Computed values

Task: estimate the AMSET without the carriers' screening of phonons (r²SCAN's bands fitted to HSE06's, with spin-orbit coupling) result for GaAlN2 (space group Pna21) (temperature: 600, bands: hse06, carriers: holes, doping: 19).
Answer: S (AMSET, p = 10¹⁹ cm⁻³, T = 600 K) 474 μV K⁻¹, maximum p-type power factor at 600 K from AMSET 10.5 μW/(cm K²), doping-optimised p-type AMSET power factor along the most favourable axis at 600 K 11.0 μW/(cm K²), p-type power factor anisotropy at 600 K (AMSET, best-axis peak over worst-axis value at the same doping) 1.1 and peak p-type ZT at 600 K with an assumed lattice thermal conductivity 0.44

Q: What does AMSET without the carriers' screening of phonons (r²SCAN's bands fitted to HSE06's, with spin-orbit coupling) give for Cu2GaBS4 (space group I-4) (temperature: 600, bands: hse06, carriers: holes, doping: 19)?
A: The S (AMSET, p = 10¹⁹ cm⁻³, T = 600 K) is 513 μV K⁻¹, the maximum p-type power factor at 600 K from AMSET is 24.0 μW/(cm K²), the doping-optimised p-type AMSET power factor along the most favourable axis at 600 K is 24.3 μW/(cm K²), the p-type power factor anisotropy at 600 K (AMSET, best-axis peak over worst-axis value at the same doping) is 1.0 and the peak p-type ZT at 600 K with an assumed lattice thermal conductivity is 0.83.

Q: What does AMSET without the carriers' screening of phonons (r²SCAN's bands fitted to HSE06's, with spin-orbit coupling) give for PtGeSe (space group Pca21)?
A: The S (AMSET, p = 10¹⁹ cm⁻³, T = 600 K) is 401 μV K⁻¹, the intrinsic hole–polar-phonon scattering rate at 600 K is 33.2 per ps, the POP share of the total hole scattering rate at 600 K (pure crystal) is 80 % and the AMSET-predicted p-type electrical conductivity at a carrier density of 10¹⁹ cm⁻³ and T = 600 K is 146 S/cm.

Task: estimate the AMSET without the carriers' screening of phonons (r²SCAN's bands fitted to HSE06's, with spin-orbit coupling) result for chalcopyrite CuGaTe2 (temperature: 600, bands: hse06, carriers: holes, doping: 19).
Answer: S (AMSET, p = 10¹⁹ cm⁻³, T = 600 K) 346 μV K⁻¹, maximum p-type power factor at 600 K from AMSET 29.3 μW/(cm K²), doping-optimised p-type AMSET power factor along the most favourable axis at 600 K 30.2 μW/(cm K²), p-type power factor anisotropy at 600 K (AMSET, best-axis peak over worst-axis value at the same doping) 1.1 and peak p-type ZT at 600 K with an assumed lattice thermal conductivity 0.97

Q: What does AMSET without the carriers' screening of phonons (r²SCAN's bands fitted to HSE06's, with spin-orbit coupling) give for 1T-ZrS2 (temperature: 600, bands: hse06, carriers: holes, doping: 19)?
A: The S (AMSET, p = 10¹⁹ cm⁻³, T = 600 K) is 437 μV K⁻¹, the maximum p-type power factor at 600 K from AMSET is 8.2 μW/(cm K²), the doping-optimised p-type AMSET power factor along the most favourable axis at 600 K is 11.2 μW/(cm K²), the p-type power factor anisotropy at 600 K (AMSET, best-axis peak over worst-axis value at the same doping) is 2.1 and the peak p-type ZT at 600 K with an assumed lattice thermal conductivity is 0.34.

Task: estimate the AMSET without the carriers' screening of phonons (r²SCAN's bands fitted to HSE06's, with spin-orbit coupling) result for AlSb.
Answer: S (AMSET, p = 10¹⁹ cm⁻³, T = 600 K) 346 μV K⁻¹, intrinsic hole–polar-phonon scattering rate at 600 K 21.4 per ps, POP share of the total hole scattering rate at 600 K (pure crystal) 81 % and AMSET-predicted p-type electrical conductivity at a carrier density of 10¹⁹ cm⁻³ and T = 600 K 151 S/cm

Q: What does AMSET without the carriers' screening of phonons (r²SCAN's bands fitted to HSE06's, with spin-orbit coupling) give for Na2ZnPtO4 (space group P2/c) (temperature: 600, bands: hse06, carriers: holes, doping: 19)?
A: The S (AMSET, p = 10¹⁹ cm⁻³, T = 600 K) is 528 μV K⁻¹, the maximum p-type power factor at 600 K from AMSET is 0.9 μW/(cm K²), the doping-optimised p-type AMSET power factor along the most favourable axis at 600 K is 1.4 μW/(cm K²), the p-type power factor anisotropy at 600 K (AMSET, best-axis peak over worst-axis value at the same doping) is 2.7 and the peak p-type ZT at 600 K with an assumed lattice thermal conductivity is 0.05.